Calculated properties

We ran the study of adsorption in HSE06 (starting from r2SCAN's structures) on the (0001) surface of ilmenite-type MnSnO3 in R-3 and found that its energy of adsorption of OH from the Heyd–Scuseria–Ernzerhof (HSE06) functional is 0.79 eV.
We ran the study of adsorption in HSE06 (starting from r2SCAN's structures) on the (20-1) surface of Nb2O5 in C2/m and found that its energy of adsorption of OH from the Heyd–Scuseria–Ernzerhof (HSE06) functional is 2.00 eV.
We ran the study of adsorption in HSE06 (starting from r2SCAN's structures) on the (0001) surface of ilmenite FeTiO3 in R-3 and found that its energy of adsorption of OH from the Heyd–Scuseria–Ernzerhof (HSE06) functional is -0.10 eV.
We ran the study of adsorption in HSE06 (starting from r2SCAN's structures) on the (010) surface of ZnSiO3 in Cmme and found that its energy of adsorption of OH from the Heyd–Scuseria–Ernzerhof (HSE06) functional is 2.33 eV.
When the ZnSnB2O6(0001) surface in R-3 is calculated with the study of adsorption in HSE06 (starting from r2SCAN's structures) (remark: at this coverage), the energy of adsorption of OH from the Heyd–Scuseria–Ernzerhof (HSE06) functional is 2.30 eV.
We ran the study of adsorption in HSE06 (starting from r2SCAN's structures) on the Sm2Ge2O7(110) surface in C2/m and found that its energy of adsorption of OH from the Heyd–Scuseria–Ernzerhof (HSE06) functional is 2.05 eV.
We ran the study of adsorption in HSE06 (starting from r2SCAN's structures) on the Pd3Cu2Se4(12-1) surface in P2_1/c and found that its energy of adsorption of OH from the Heyd–Scuseria–Ernzerhof (HSE06) functional is 0.12 eV, its hybrid-DFT (HSE06) adsorption energy for *O is 2.14 eV and its HSE06 adsorption energy of O relative to that of OH is 2.02 eV.
When the (10-1) surface of PbTi2O6 in C2/m is calculated with the study of adsorption in HSE06 (starting from r2SCAN's structures), the energy of adsorption of OH from the Heyd–Scuseria–Ernzerhof (HSE06) functional is 1.17 eV.
We ran the study of adsorption in HSE06 (starting from r2SCAN's structures) on the Au4Pd2La(110) surface in I4/mmm and found that its energy of adsorption of OH from the Heyd–Scuseria–Ernzerhof (HSE06) functional is -0.60 eV, its hybrid-DFT (HSE06) adsorption energy for *O is 0.83 eV and its HSE06 adsorption energy of O relative to that of OH is 1.43 eV.
We ran the study of adsorption in HSE06 (starting from r2SCAN's structures) on the MnBO3(10-1) surface in C2/c and found that its energy of adsorption of OH from the Heyd–Scuseria–Ernzerhof (HSE06) functional is 1.73 eV.
When the MoLa6O12(0001) surface in R-3 is calculated with the study of adsorption in HSE06 (starting from r2SCAN's structures), the energy of adsorption of OH from the Heyd–Scuseria–Ernzerhof (HSE06) functional is 1.27 eV.
When the (010) surface of wolframite-type ScTaO4 in P2/c is calculated with the study of adsorption in HSE06 (starting from r2SCAN's structures), the energy of adsorption of OH from the Heyd–Scuseria–Ernzerhof (HSE06) functional is 2.09 eV.
We ran the study of adsorption in HSE06 (starting from r2SCAN+rVV10's structures) on the Chevrel Mo3Se4(10-11) surface and found that its energy of adsorption of OH from the Heyd–Scuseria–Ernzerhof (HSE06) functional is 0.29 eV, its hybrid-DFT (HSE06) adsorption energy for *O is 0.70 eV and its HSE06 adsorption energy of O relative to that of OH is 0.42 eV.
We ran the study of adsorption in HSE06 (starting from r2SCAN's structures) on the M'-fergusonite TaHoO4(010) surface and found that its energy of adsorption of OH from the Heyd–Scuseria–Ernzerhof (HSE06) functional is 2.16 eV.
When the (110) surface plane of wakefieldite (VYO4) is calculated with the study of adsorption in HSE06 (starting from r2SCAN's structures), the energy of adsorption of OH from the Heyd–Scuseria–Ernzerhof (HSE06) functional is 2.10 eV.
We ran the study of adsorption in HSE06 (starting from r2SCAN's structures) on the Mn2Ge3O8(100) surface in C2/m and found that its energy of adsorption of OH from the Heyd–Scuseria–Ernzerhof (HSE06) functional is 0.46 eV.